Simulation summary

Within rev-vdW-DF2, an ordered monolayer of the amine C6H7N (R-NH2 → RNH2*, R = phenyl) on bare Ta(110) substrate (4.35 molecules/nm², 2 per cell) (remark: not every molecule is bonded to the surface; a ring has leant over, and binds through its carbons) is found to have an average number of bonds formed with the substrate of 6 per molecule, an average C–Ta bond length (molecule–surface) of 2.44 Å and an adsorbate–substrate bond distance r(N–Ta) of 2.24 Å.
An ordered monolayer of the thiol C2H6S (R-SH → RS* + ½ H2, R = ethyl) on bare Ir(111) (3.93 molecules per nm², 1 per cell) was studied in rev-vdW-DF2, where its average number of bonds formed with the substrate equals 3 per molecule and its average S–Ir bond length (molecule–surface) equals 2.56 Å.
Within rev-vdW-DF2, an ordered monolayer of the carboxylic acid C7H6O2 (R-COOH → RCOO* + H*, R = phenyl, H* on a surface anion) on bare β-Ga2O3(010) (1.46 molecules per nm², 1 per cell) is found to have an average number of bonds formed with the substrate of 2 per molecule and an average O–Ga bond length (molecule–surface) of 1.94 Å.
An ordered monolayer of C6H6O (R-OH → RO* + H*, R = phenyl, H* on a surface anion) on bare anatase TiO2(101) slab (2.58 molecules/nm², 1 per cell) was studied in rev-vdW-DF2, where its average number of bonds formed with the substrate equals 1 per molecule and its adsorbate–substrate bond distance r(O–Ti) equals 1.86 Å.
An ordered monolayer of the carboxylic acid C7H6O2 (R-COOH → RCOO* + H*, R = phenyl, H* on a surface anion) on adsorbate-free AlN(10-10) (4.32 molecules/nm², 2 per cell) was studied in rev-vdW-DF2, where its average number of bonds formed with the substrate equals 1.5 per molecule and its average O–Al bond length (molecule–surface) equals 1.84 Å.
An ordered monolayer of the thiol C12H10S (R-SH → RS* + ½ H2, R = biphenyl-4-yl) on adsorbate-free RuAl(110) (3.19 molecules/nm², 2 per cell) was studied in rev-vdW-DF2 (remark: r2SCAN+rVV10's magnetism here may be an artefact; a ring has leant over, and binds through its carbons), where its average number of bonds formed with the substrate equals 4.5 per molecule, its average S–Ru bond length (molecule–surface) equals 2.36 Å, its adsorbate–substrate bond distance r(C–Al) equals 2.20 Å, its average C–Ru bond length (molecule–surface) equals 2.31 Å and its adsorbate–substrate bond distance r(S–Al) equals 2.40 Å.